Compound & System & Functional & Shortest Co-Al distance [Å] & Shortest Co-Ru distance [Å] & Shortest Co-Co distance [Å] & Bader charge of the Co solute [e] & Expansion normal to the boundary, relative to the clean one [Å] & Magnetic moment of the Co solute [μB] \\
\hline
substitutional Co on the Ru site at the Σ5(310)[001] symmetric tilt grain boundary of CsCl-type RuAl & 3.55 solute atoms per nm² & r2SCAN meta-GGA & 2.34 & 2.49 & 2.98 & -0.28 & -0.09 & 1.85 \\